| Compound | Symmetry | Case | Theory | Remark | Electronic density of states near the Fermi level (within about 0.2 eV) [states/eV per atom] |
|---|---|---|---|---|---|
| ordered Zn₃P₁.₅As₀.₅ | R3̄m | - | DFT-PBEsol | - | 0.158 |
| C3 Ge1 Pb4 | P4̄m2 | pressurized to 4 GPa | DFT-PBEsol | doubtful | 0.152 |
| C3 Ge1 Sn4 | R3m | - | DFT (LDA) | - | 0.144 |
| B1 Bi1 Sc3 | Pm3̄m | - | DFT (LDA) | - | 0.539 |